Computed values

## CoTlKCl4 (P21/m, no. 11)
r2SCAN+U+rVV10 results
largest spin moment within a sphere: 2.57 μB

## Gd2MgGe2 (P4/mbm)
DFT-r2SCAN results
largest spin moment within a sphere: 7.15 μB
best other order less best altermagnet: -26 meV per magnetic atom